Computed values

A (10-10) surface slab of IrRu2Sc3 (thickness ≈ 8 Å, indexed as {211} in the underlying cubic cell) was studied in r2SCAN, where its work function equals 3.7 eV.

tetragonal ordered SrMo0.5W0.5O4 in I-4m2 was studied in MS0, where its mixing energy relative to SrWO4 and SrMoO4 in the I41/amd structure equals 0.058 meV/atom.

Within AM05, Lu_Pb (site 2 of 2) in orthorhombic lead tetroxide in Pbam (site fraction 1/12) is found to have a substitution energy of -4.2 eV.

Within r2SCAN+SOC, the (100) surface of V3PtN in C2/m (4.4 Å film) (remark: doubtful: it includes the strain energy of another functional's geometry) is found to have a specific surface energy of 2.7 J/m2.

Within HSE03, a neutral O vacancy (site 3 of 3) in KVS2O8 in C2/m (36-atom cell) (remark: doubtful) is found to have a calculated widest DOS gap near the Fermi level EF of 2.626 eV.

Within r2SCAN, Lu_Y in CaC2-type yttrium dicarbide (site fraction 1/8) is found to have a cell length a of 3.660 Å, a cell parameter along the c axis of 6.169 Å, a doped-site bond distance d_avg, averaged over the 10 nearest neighbours of 2.592 Å and a lattice volume change on a per-atom basis of -1.100 %.

Within r2SCAN, the tetragonal W4Ti (110) surface in I4/m (t_film = 14.9 Å) is found to have a mean nearest-neighbour (NN) spacing of 2.656 Å, a geometric slab thickness excluding atomic radii of 13.66 Å and a shortest nearest-neighbor distance of 2.521 Å.

the CrB-type manganese monoboride (001) surface (t_film = 13.2 Å) was studied in PBEsol, where its specific surface energy equals 3.5 J/m2.

Within r2SCAN, the monoclinic Zn2Pd3Pt2 (100) surface in C2/m (t_film = 8.7 Å) is found to have a mean nearest-neighbour (NN) spacing of 2.614 Å, a geometric slab thickness excluding atomic radii of 7.880 Å and a shortest nearest-neighbor distance of 2.596 Å.

tetragonal Bi2SnIn9 in P4/mmm was studied in GAM, where its density of states within about 0.4 eV of the Fermi energy equals 0.514 states/eV per atom.

CoPt5 in Cmmm was studied in PBEsol+DMFT, where its largest local d moment surviving at long times in the paramagnet equals 1.794 μB, its largest instantaneous d-shell magnetic moment equals 1.998 μB and its mass enhancement factor equals 2.849.

tetragonal Bi2NiO6 in P42/mnm was studied in PBEsol+SOC (remark: doubtful), where its total magnetic moment per atom equals 0.1 Bohr magnetons per atom.

A neutral Zn vacancy (site 3 of 5) in Mg3Zn5S8 in P3m1 (48-atom cell, from the pure elements) was studied in PET-OMat-S (machine-learned potential), where its formation energy E_f equals 3.9 eV.

Within r2SCANh, Cu2CdSiS2Te2 in C2 is found to have a calculated widest DOS gap near the Fermi level EF of 1.579 eV and a calculated gap between the highest occupied and lowest unoccupied levels of 1.579 eV.

The (001) surface of CoSe2 in C2/m (8.0 Å film) was studied in PBEsol, where its work function equals 4.8 eV.

Ni_Pt in tetragonal AgPtZr4 in P4/mmm (site fraction 1/4) was studied in PBEsol, where its density of states within about 0.4 eV of the Fermi energy equals 0.660 states/eV per atom.